Simulation summary

Ar at the Σ13 (431) symmetric tilt grain boundary about [-111] in bcc Mo, A = 1.01 nm² per solute
functional: DFT (r2SCAN)
remark: only its sign was checked against measurements
solute-induced change in the work of separation per solute atom in the Rice-Wang model, lowest-energy site on either fracture surface (negative = embrittling): -6.66 eV
ΔW_sep (solute at its lowest-energy fracture-surface site): -1.05 J/m^2